Computed values

V3CsO8 (P21/m, #11)
functional: r2SCAN meta-GGA
cell volume per atom: 14.7 Å^3/atom

Tc2P3 (C2/m, #12)
functional: r2SCAN meta-GGA
plasma frequency ωp: 2.55 eV
root mean square (RMS) electron velocity on the Fermi surface: 3.53 ×10⁵ m/s
resistivity–mean free path product (ρλ): 28.6 ×10⁻¹⁶ Ω m²
minimum plasma energy ħω_p: 1.74 eV
Drude plasma energy (maximum over directions): 3.23 eV
figure of merit ρλ along the optimal transport axis: 19.1 ×10⁻¹⁶ Ω m²

CeYO2Te (I4mm)
functional: r2SCAN meta-GGA
me*: 2.10 m0

Zn2NiSr2 (C2/m, #12)
functional: r2SCAN meta-GGA
Ni 3d orbital occupancy per atom: 9.2
centroid of the occupied Ni 3d PDOS (EF = 0): -1.43 eV
Zn 3d orbital occupancy per atom: 10
centroid of the occupied Zn 3d PDOS (EF = 0): -7.37 eV

PtPd6Ge (Cmmm, #65)
functional: r2SCAN meta-GGA
formation energy per atom: -0.19 eV atom⁻¹

ZnRh5 (P4/mmm, #123)
functional: r2SCAN meta-GGA
mean imaginary dielectric constant ε₂ due to interband transitions at wavelengths of 800 to 2500 nm: 83

CuCaSbSe3 (P21/m, #11)
functional: r2SCAN meta-GGA
cell volume per atom: 24.3 Å^3/atom

AuY2Sb4 (P-4m2, #115)
functional: r²SCAN+rVV10
cell volume per atom: 26.2 Å^3/atom

HoIrGe (Pnma)
functional: r2SCAN meta-GGA
average Bader charge of Ho: 1.62 e
average Bader charge of Ir: -1.41 e
average Bader charge of Ge: -0.21 e

Ni4TaMg (F-43m, #216)
functional: r2SCAN meta-GGA
interband contribution to ε2 at 0.5 eV: 156
interband contribution to ε2 at 0.75 eV: 53
interband contribution to ε2 at 1 eV: 54
interband contribution to ε2 at 1.25 eV: 45
interband contribution to ε2 at 1.5 eV: 33
interband contribution to ε2 at 2 eV: 21

TlVS2O8 (R-3, #148)
functional: r²SCAN+U
convex hull distance ΔE_hull: 0.0 meV per atom
calculated density: 4.44 g cm⁻³
formation energy per atom including spin-orbit coupling: -1.765 eV atom⁻¹

C15H10F6S2 (P-1, #2)
functional: r²SCAN+rVV10
F 2p orbital occupancy per atom: 5.2
centre of gravity of the occupied F 2p states with respect to the top of the valence band: -6.36 eV

Re2LaSi2 (Imma, #74)
functional: r2SCAN meta-GGA
CIE L*: 76
a* value: -1
yellowness (b*): -1
C* (CIELAB color): 1

Sn2CrLa6S14 (P1, #1)
functional: r2SCAN meta-GGA
La 5d orbital occupancy per atom: 1.7
La 4f orbital occupancy per atom: 0.2
centre of gravity of the occupied La 4f states with respect to the top of the valence band: -2.73 eV
Cr 3d orbital occupancy per atom: 4.7
centre of gravity of the occupied Cr 3d states with respect to the top of the valence band: -1.98 eV
Sn 5s orbital occupancy per atom: 1.1

Na6ZnF8 (Fm-3m)
functional: r2SCAN meta-GGA
Bader volume averaged over Na sites: 8.0 Å3
Bader volume averaged over Zn sites: 8.5 Å3
Bader volume averaged over F sites: 16.5 Å3

TlCuMnTe2 (I-4m2)
functional: r²SCAN+rVV10
Bader volume averaged over Tl sites: 30.7 Å3
Bader volume averaged over Cu sites: 15.8 Å3
Bader volume averaged over Mn sites: 14.1 Å3
Bader volume averaged over Te sites: 35.2 Å3